{"compound": "missing O atom near the interface of amorphous HfO₂ with amorphous In₃GaZn₂O₈", "system": "0.1 Å into the amorphous HfO2 from interface 2, at a site bonded to 2 Hf + 1 Zn", "method": "HISS", "remark": "one site in one model; shallow levels aren't counted; a nearby site is lower; a lower state of another sort isn't counted; a lower structure may be missing", "charge state stable throughout the band gap of amorphous In₃GaZn₂O₈ [e]": 2}